Computed values

breakdown of SiH2N(CH3)2 already adsorbed on molybdenum (110) into N(CH3)2* and SiH2*; optB88-vdW//rev-vdW-DF2 (remark: the same calculation in rev-vdW-DF2 missed its lab check); forward barrier Ea,fwd, referenced to the adsorbed reactant 0.46 eV
the reaction HI* → H* + I* on Si-terminated TiSi(210) (axes b < c < a); RPBE//rev-vdW-DF2 (remark: the saddle is mainly another motion than the bond's breaking); forward barrier Ea,fwd, referenced to the adsorbed reactant 0.14 eV; apparent activation energy relative to the gas-phase reactant -0.06 eV
NH2* → NH* + H* on the Si-terminated NiSi2(111) surface; RPBE//rev-vdW-DF2; forward barrier Ea,fwd, referenced to the adsorbed reactant 1.78 eV
the reaction SiH3OC(CH3)(CHC(CH3)(O))* → acac* + SiH3* on Ir(111), acac: acetylacetonate; r²SCAN+rVV10//rev-vdW-DF2 (remark: the same calculation in rev-vdW-DF2 missed its lab check; a lower, chelated state may have been missed; the path may rise further; the barrier may be far too high, as the path may not begin at the reactant's lowest pose; it probably has a faster way to split; only an estimate, as no saddle converged; further bonds break past the saddle); forward barrier Ea,fwd, referenced to the adsorbed reactant 0.85 eV
the reaction SiH2F* → SiHF* + H* on Si-terminated Mo5Si3(110); optB88-vdW//rev-vdW-DF2 (remark: the same calculation in rev-vdW-DF2 missed its lab check; the barrier may be too low, as DFT didn't follow the whole path); forward barrier Ea,fwd, referenced to the adsorbed reactant 0.68 eV
reaction cyclo[CH2CHCHCHCHCH]* → C6H6* + H* on N/Ti-terminated TiN(100); r²SCAN+rVV10//rev-vdW-DF2 (remark: the same calculation in rev-vdW-DF2 missed its lab check); forward barrier Ea,fwd, referenced to the adsorbed reactant 0.78 eV
the reaction RuO(tmm)* → RuO* + tmm* on Ru(10-15), tmm: trimethylenemethane; RPBE//rev-vdW-DF2; forward barrier Ea,fwd, referenced to the adsorbed reactant 0.56 eV
the reaction cyclo[CH2CHCHCHCHCH]* → C6H6* + H* on Cu(111); r²SCAN+rVV10//rev-vdW-DF2 (remark: the same calculation in rev-vdW-DF2 missed its lab check); forward barrier Ea,fwd, referenced to the adsorbed reactant 0.74 eV